Calculated properties

Crystal & Space group & System & Method & Result & experiment \\
\hline
Ni & P63/mmc & - & r2SCAN + spin-orbit coupling & magnetic anisotropy energy density -0.046 MJ/m³; magnetocrystalline energy -0.0030 meV per magnetic atom & Ni (fcc, Fm-3m): magnetic anisotropy constant -0.005 MJ/m³ \\
MnCo4Al5 & P4/mmm & - & r2SCAN + spin-orbit coupling & orbital moment of Mn for c-axis magnetisation 0.025 μ_B; Mn orbital magnetic moment (spin quantization axis along a) 0.015 μ_B & - \\
Ba5TaN4F2 & Amm2 & - & r2SCAN & electron occupation of the 5p subshell per barium atom 5.9; centroid of the occupied Ba 5p PDOS (E_VBM = 0) -14.15 eV; electron occupation of the 5d subshell per tantalum atom 2.9; centroid of the occupied Ta 5d PDOS (E_VBM = 0) -3.76 eV; electron occupation of the 2p subshell per nitrogen atom 4.5; centroid of the occupied N 2p PDOS (E_VBM = 0) -2.95 eV & - \\
C18H12AuS12 & P-1 & 197Au Mössbauer spectrum & r2SCAN+rVV10 & quadrupole splitting (QS) at the Au site 2.18 mm/s; Vzz(Au) 19.1 ×10²¹ V/m²; Au quadrupolar asymmetry parameter ηQ 0.69 & - \\
Ba8PdIn2 intermetallic & C2/m & - & r2SCAN & Vzz(Pd) -0.88 ×10²¹ V/m²; Pd quadrupolar asymmetry parameter ηQ 0.28; absolute value of the nuclear quadrupole coupling constant of palladium 14.1 MHz; highest NQR transition frequency for Pd 4.16 MHz; Vzz(In) 5.74 ×10²¹ V/m²; In quadrupolar asymmetry parameter ηQ 0.99 & - \\
CrFe7Al4 intermetallic & P-3m1 & - & r2SCAN + spin-orbit coupling & Cr orbital magnetic moment (spin quantization axis along a) -0.013 μ_B & - \\
barium calcium sulfide Ba4CaS5 & R-3m & - & r2SCAN+rVV10 and r2SCAN & hole-polaron mass m_pol 2.3 m_e & - \\
lead titanium oxide PbTi2O6 & C2/m & O_{i} center, reservoirs: phases into which the host would decompose & r2SCAN with HSE06 band edges & formation energy (EF = Eg/2) 0.71 eV & - \\